Computed values

CsK₂Mn(PO₄)₂ (C2/m, monoclinic) by r2SCAN+U → effective mass of electrons at an angle of 13° to [101] 26 m_0, me*[010] 43 m_0
beta-RbCuC₂ by r2SCAN → mean net atomic charge of Rb from Bader analysis 0.84 e, mean net atomic charge of Cu from Bader analysis 0.39 e, mean net atomic charge of C from Bader analysis -0.61 e
ordered Zr₀.₅Ti₀.₅Mn₂ (R3m, rhombohedral) by r2SCAN → 11 component of the elastic stiffness tensor in Voigt notation 199 GPa, 12 component of the elastic stiffness tensor in Voigt notation 10.8 GPa, 13 component of the elastic stiffness tensor in Voigt notation 13.6 GPa, 33 component of the elastic stiffness tensor in Voigt notation 178 GPa, 44 component of the elastic stiffness tensor in Voigt notation 72.2 GPa, 14 component of the elastic stiffness tensor in Voigt notation 4.1 GPa
Sr3Cu2Sb4 (C2/m) by r2SCAN+rVV10 → Fermi-level DOS projected onto Sr 4d orbitals (per eV per Sr atom) 0.010, Fermi-level DOS projected onto Cu 3d orbitals (per eV per Cu atom) 0.002, Fermi-level DOS projected onto Sb 5s orbitals (per eV per Sb atom) 0.002, Fermi-level DOS projected onto Sb 5p orbitals (per eV per Sb atom) 0.011
Tl-1212 TlSr₂CaCu₂O₇ by r2SCAN → position of the reflectivity dip 610 nm, reflectivity at the dip 13 %
C₁₄H₁₄Fe₂O₈Se (P1̄, triclinic) by r2SCAN+rVV10 → main component Vzz of the EFG tensor at Se 27.8 ×10²¹ V/m², selenium electric field gradient (EFG) asymmetry parameter 0.76
TiTa2Al2 (P4/mbm) by r2SCAN → avg. Im ε_inter for λ from 800 to 2500 nm 25
ordered CdSe₀.₅S₀.₅ (I4̄2d, tetragonal) by r2SCAN+rVV10 → 11 component of the elastic stiffness tensor in Voigt notation 69.3 GPa, 12 component of the elastic stiffness tensor in Voigt notation 52.9 GPa, 13 component of the elastic stiffness tensor in Voigt notation 53.0 GPa, 33 component of the elastic stiffness tensor in Voigt notation 69.3 GPa, 44 component of the elastic stiffness tensor in Voigt notation 23.2 GPa, 66 component of the elastic stiffness tensor in Voigt notation 22.8 GPa
Rh₄CuIn₃ (P4/mmm, tetragonal) by r2SCAN → hyperbolic window width 0.00 eV, avg. Im ε_inter for λ from 800 to 2500 nm 26
TaFeCoPt (Pmmm, orthorhombic) by r2SCAN → 44 component of the elastic stiffness tensor in Voigt notation 152 GPa, 55 component of the elastic stiffness tensor in Voigt notation 183 GPa, 66 component of the elastic stiffness tensor in Voigt notation 165 GPa
B2 TiOs by r2SCAN → shortest Ti–Os bond length 2.67 Å
Ba₈Ag₂In (C2/m, monoclinic) by r2SCAN → electron occupation of the 5p subshell per indium atom 3.5, DOS-weighted average of E − EF over occupied In 5p states -0.77 eV
BaMg2Ga3 (Cmcm) by r2SCAN → Ga–Ga nearest-neighbor distance 2.53 Å, shortest Mg–Ga bond length 2.77 Å, shortest Ba–Ga bond length 3.33 Å
Sr₂InHfO₆ (P2₁/c, monoclinic) by r2SCAN (remark: metallic, and in good metals electrons carry most of the heat) → bulk modulus divided by modulus of rigidity 2.33, longitudinal elastic wave velocity (vl) 5.65 km/s, S-wave velocity VS 2.95 km/s, average sound velocity 3.30 km/s, ΘD 409 K, κ_min 1.1 W m⁻¹ K⁻¹
zinc orthosilicate phase II by r2SCAN → average electron effective mass 0.36 m_0
Ti₄Fe₃Pd (P4/mmm, tetragonal) by r2SCAN → plasma frequency ωp 4.84 eV, √⟨v_F²⟩ 4.46 ×10⁵ m/s, resistivity–mean free path product (ρλ) 10.5 ×10⁻¹⁶ Ω m², smallest principal plasma frequency 4.78 eV, largest principal value of ωp 4.97 eV, figure of merit ρλ along the optimal transport axis 9.50 ×10⁻¹⁶ Ω m²
Cs₂HgBr₄ (dicesium mercury tetrabromide) (P2₁/c, monoclinic) by r2SCAN+rVV10 → electron occupation of the 5p subshell per cesium atom 6.0, VBM-referenced center of mass of the occupied Cs 5p partial DOS -6.73 eV, electron occupation of the 5d subshell per mercury atom 10, VBM-referenced center of mass of the occupied Hg 5d partial DOS -5.51 eV, electron occupation of the 4p subshell per bromine atom 5.6, VBM-referenced center of mass of the occupied Br 4p partial DOS -1.06 eV
KSr₃Br₇ (Cmcm, orthorhombic) by r2SCAN + spin-orbit coupling → valence-band spin-splitting energy 0.00 meV, valence-band spin-splitting constant 0.00 eV Å, conduction-band spin splitting 0.00 meV, CB spin-splitting coefficient α 0.00 eV Å
Hf₃Ni₂Cu₃ (P6̄2m, hexagonal) by r2SCAN → shortest Hf–Ni bond length 2.59 Å, shortest Ni–Cu bond length 2.60 Å
CaHfIr₂ (P4/mmm, tetragonal) by r2SCAN → N(EF) including spin-orbit coupling 0.30 per eV per atom, cohesive energy with SOC 5.98 eV atom⁻¹
RbSnGeCl₅ (C2/c, monoclinic) by r2SCAN+rVV10 → electron occupation of the 4p subshell per rubidium atom 6.0, VBM-referenced center of mass of the occupied Rb 4p partial DOS -10.02 eV, electron occupation of the 5s subshell per tin atom 1.9, VBM-referenced center of mass of the occupied Sn 5s partial DOS -4.96 eV, electron occupation of the 5p subshell per tin atom 1.3, electron occupation of the 4s subshell per germanium atom 1.9
Sc2HfCo3 (P4/mmm) by r2SCAN → unscreened free-carrier plasma energy ħω_p 4.56 eV, lowest plasmon frequency 14.40 eV, total solar absorptance of an opaque surface 51 %, visible light transmittance of a 10 nm film 26 %, hyperbolic window width 0.00 eV, avg. Im ε_inter for λ from 800 to 2500 nm 13
BaMnRuO6 (P312) by HSE06 → largest unsigned sphere-projected magnetic moment among manganese sites 2.58 μ_B, largest unsigned sphere-projected magnetic moment among ruthenium sites 1.00 μ_B, largest unsigned sphere-projected magnetic moment among oxygen sites 0.14 μ_B
Sr2LuWO6 (C2/m) by r2SCAN+U → 44 component of the elastic stiffness tensor in Voigt notation 53.8 GPa, 55 component of the elastic stiffness tensor in Voigt notation 98.2 GPa, 66 component of the elastic stiffness tensor in Voigt notation 40.4 GPa, 15 component of the elastic stiffness tensor in Voigt notation 22.4 GPa, 25 component of the elastic stiffness tensor in Voigt notation -28.2 GPa, 35 component of the elastic stiffness tensor in Voigt notation -19.7 GPa